Simulation summary

formula; symmetry; system; method; result
AuIn₄; C2/m, monoclinic; -1.6% [010] uniaxial strain; PBEsol; "near-Fermi-level density of states (DOS, window half-width ≈ 0.2 eV) 0.399 states/eV per atom; strain-induced change in total energy 0.980 meV/atom; tension-positive uniaxial stress -0.602 GPa"
GaAlNP; P3m1, trigonal; -; LDA; min. optical phonon freq. at Γ (imag. as negative) 117.2 cm-1